[transition-state theory on RPBE//r2SCAN+rVV10] otherwise H-covered Si(001)-2×1, with one C atom in the nearest like top site that isn't bonded to the site, reaction SiH2Cl2(g) → SiH2Cl* + Cl* (dissociative adsorption) at the two atoms of one dimer (bare Si and bare Si), 2.36 nm² cell (remark: r2SCAN+rVV10 missed its lab check on barriers): log10 of the gas-surface reaction rate in s⁻¹ per free site at a reactant gas pressure of 1 Torr and 400 °C = -0.7, log10 of the gas-surface reaction rate in s⁻¹ per free site at a reactant gas pressure of 1 Torr and 600 °C = -0.2, log10 of the gas-surface reaction rate in s⁻¹ per free site at a reactant gas pressure of 1 Torr and 800 °C = 0.2, log10 of the gas-surface reaction rate in s⁻¹ per free site at a reactant gas pressure of 1 Torr and 1000 °C = 0.4
[rev-vdW-DF2//r2SCAN+rVV10] SiMe2(NMe2)2 adsorbed on bare bixbyite Y2O3(111), molecular adsorbate, areal density 0.52 nm⁻² (remark: not checked against measurements): adsorption energy (negative if bound) = -1.35 eV
[PBEsol] gadolinium-doped wurtzite AlN (33.3% of cation sites), (0001) film, -1% biaxial strain, one Al32Gd16N48 SQS, single-domain (remark: not checked against measurements): piezoelectric stress coefficient e33 = 1.68 C/m2, piezoelectric stress coefficient e31 = -0.81 C/m2, piezoelectric stress coefficient e15 = -0.54 C/m2, effective piezoelectric stress coefficient e31,f of a clamped film = -1.68 C/m2
[RPBE on r2SCAN geometries] hexagonal molybdenum phosphide (MoP) [P-6m2]: heat of formation = -0.63 eV atom⁻¹
[PBE0-D3(BJ)] gaseous AlF3(CO): molecular dipole = 3.30 D, energy of the highest-lying occupied molecular orbital = -11.13 eV, computed HOMO–LUMO gap = 8.29 eV, zero-point correction = 40.0 kJ/mol, absolute entropy at 298 K (standard state) = 344 J/(mol K), calculated harmonic wavenumber of the strongest IR absorption band = 913 cm⁻¹
[r2SCAN] O vacancy holding one H in amorphous In-Ga-Sn-Zn oxide (In:Ga:Sn:Zn = 2:1:1:2), total charge +1, r(H–Ga)₁ = 1.63 Å, r(H–Ga)₂ = 2.10 Å, r(H···O) = 2.63 Å to the nearest O (remark: a learned potential made the glass; this method's wavenumbers just missed their lab check): maximum harmonic vibrational wavenumber of H = 1602 cm⁻¹, Bader charge of H = -0.48 e
[HISS + transition-state theory with a kT/h prefactor] an O vacancy near the interface of amorphous SiO2 on amorphous InGaZnO4, 3.3 Å into the amorphous InGaZnO4 from interface 1, total charge +1, reaction: H in the O vacancy → the vacancy + H on a nearby anion (remark: one path at one site in one model; the reactants have a lower arrangement; not checked against measurements): log10 of the ZPE-corrected forward rate constant in s⁻¹ at 125 °C = -5.3, log10 of the ZPE-corrected forward rate constant in s⁻¹ at 400 °C = 2.4
[r2SCAN-D4/SMD//B3LYP-D4] Si-O bond-breaking step in wet etching of SiO2 (modeled by the Si(OH)3-OSi(OH)3 cluster) by liquid water, associative pathway in pure water, 4 extra explicit H2O (remark: this method missed its lab check): ΔGRC relative to isolated reactants (T = 25 °C) = -8.5 kJ/mol, G_rel of the intermediate (adduct, 25 °C, separated reactants as reference) = 63.9 kJ/mol, Gibbs free energy change from the separated reactants to the product complex at 25 °C = 8.0 kJ/mol
[r2SCAN+rVV10 on rescaled r2SCAN geometries] TaN [P-62m], Cl trapped at a vacancy of Ta, the lowest of the inequivalent Ta sites, Cl next to 1 Ta and 6 N, including the vacancy's formation, Cl taken from HCl with release of H2, removed Ta referred to the pure element (remark: not checked against measurements): E_sol (no ZPE) = 7.03 eV, ZPE-corrected solution energy (ZPE from r2SCAN) = 7.04 eV
[rev-vdW-DF2] atomic Pt adsorbed on Pt(111): shortest bond from adsorbate Pt to surface Pt = 2.56 Å
[r2SCAN] amorphous InZnO_x (In/Zn = 1/1), O atom (bonded to 1 In and 2 Zn; 3.14 Å from the defect) at an O vacancy (charge 0; the missing O was bonded to 1 In and 3 Zn; nearest metals In at 1.7 Å, Zn at 1.7 Å, Zn at 1.7 Å, Zn at 2.6 Å and Zn at 3.3 Å) (remark: such values missed their lab check; a learned potential made the glass): ¹⁷O quadrupole coupling constant (C_Q) = 4.40 MHz, quadrupolar asymmetry parameter ηQ = 0.38
[optB88-vdW//rev-vdW-DF2] CCHCHCCHC* → CHCCHCHC* + C* on O-precovered Rh(111) (6.0 O/nm²), slab area 1.01 × 10⁻¹⁴ cm² per cell (remark: the same calculation in rev-vdW-DF2 missed its lab check on clean surfaces' barriers; the layer rearranges into a higher form than its reference, and a lower one may exist): energy barrier for the surface reaction from the adsorbed initial state = 1.44 eV, reverse activation energy relative to the separately adsorbed products = 0.97 eV, ΔEa,app (covered − clean), with gas-phase reference states = 1.26 eV